DFT results

- NiAs-type CrSb (P63/mmc), (10-10) surface, 10.4 Å film: PBE E_vac − E_F 4.82 eV
- PtAgCuZn (Pmm2), (110) surface, 6.7 Å film: optB88-vdW (remark: doubtful: the k-mesh, or the interpolation on it, may be too coarse) E_vac − E_F 5.13 eV
- CaMnSi (calcium manganese silicide) (P4/nmm), (100) surface, 3.9 Å slab: PBE E_vac − E_F 2.70 eV
- RuAl2 intermetallic, (10-10)-cut slab, ~15 Å thick ({211} of the parent cubic lattice), outermost Al replaced by Si: PBEsol E_vac − E_F 4.73 eV
- MoPt2, (001) film, about 12 Å thick, with Ag for the outermost Pt: LDA E_vac − E_F 5.01 eV
- ZrIr3 intermetallic, (111)-cut slab, approx. thickness 9 Å, Al instead of the outermost Ir: PBEsol E_vac − E_F 4.01 eV
- B2CTe, Sb substituting for Te in a sheet, 11.1% Sb: PBE (remark: doubtful) E_vac − E_F 3.09 eV
- NiAs-type SnIr(10-10) slab, 13.8 Å slab: PBEsol E_vac − E_F 4.50 eV
- CoCuAl2 intermetallic (P4/mmm), (110) surface, 6.1 Å slab: PBEsol E_vac − E_F 4.78 eV
- BeZrB, (11-20) film, about 8 Å thick (on the ordered crystal's own axes), with Mg for the outermost Be: LDA E_vac − E_F 3.95 eV
- WC-type NbN(11-20) slab, 8.9 Å slab: PBE E_vac − E_F 4.07 eV; vs measured: NbN (phase not stated): work function = 3.92 eV
- SrLaBi intermetallic (I4/mmm), (100) surface, 4.9 Å slab: PBE E_vac − E_F 2.73 eV
- Janus PtSSe (P3m1), sheet, 4 layers: r²SCAN (remark: doubtful) E_vac − E_F 5.80 eV
- Au3Mg2 (P-3m1), (0001) surface, 5.6 Å film: PBE+D3(BJ) E_vac − E_F 3.78 eV
- rock-salt ScN (Fm-3m), (110) surface, 11.1 Å film: AM05 E_vac − E_F 2.67 eV
- CuNiSe2S2(110) slab (P2/m), 5.8 Å slab: LDA E_vac − E_F 5.14 eV
- CoNiAl2 intermetallic (P21), (001) surface, 9.1 Å slab: r²SCAN E_vac − E_F 4.46 eV
- orthorhombic NiGe(100) slab (Pnma), 10.8 Å slab: PBE E_vac − E_F 4.62 eV
- ZrNbCN (R3m), (11-20) surface, 6.4 Å film: PBEsol E_vac − E_F 3.48 eV
- rock-salt LaSe (Fm-3m), (110) surface, 17.0 Å film: PBE E_vac − E_F 2.17 eV
- CuO (copper oxide) (P42/mmc), (101) surface, 10.1 Å slab: PBE+D3(BJ) E_vac − E_F 5.37 eV; vs measured: CuO (C2/c): work function = 5.34 eV (photoemission)
- rocksalt YAs(001) slab (Fm-3m), 8.7 Å slab: PBE E_vac − E_F 3.74 eV
- NbO2 (niobium oxide) (C2/m), (100) surface, 18.5 Å slab: LDA E_vac − E_F 3.16 eV
- FeCo3 intermetallic, (001)-cut slab, ~8 Å thick ({111} of the parent cubic lattice): rSCAN E_vac − E_F 5.31 eV
- corundum V2O3(0001) slab, 7.1 Å slab: RPBE E_vac − E_F 3.08 eV; vs measured: V2O3 (R-3c): work function = 4.9 eV (photoemission spectroscopy)
- Au2Ag intermetallic (P-3m1), (0001) surface, 7.0 Å slab: r2SCAN+rVV10 (remark: doubtful) E_vac − E_F 5.08 eV
- rutile CrO2(001) slab, 7.2 Å slab: WC E_vac − E_F 5.81 eV
- CSi3(11-20) slab (P3m1), 5.1 Å slab: optB88-vdW E_vac − E_F 5.13 eV
- Sb2GaP2As (Cm), sheet, 2 layers: r2SCAN+rVV10 (remark: doubtful) E_vac − E_F 4.11 eV
- VO2(R), (100) surface, 9.2 Å slab: PBE+U E_vac − E_F 5.97 eV; vs measured: VO2 (P21/c): work function = 4.81 eV
- nickeline (NiAs) (P63/mmc), (11-20) surface, 5.4 Å slab: LDA E_vac − E_F 5.00 eV
- B2 AlRu(110) slab (Pm-3m), 12.6 Å slab: PBEsol E_vac − E_F 4.81 eV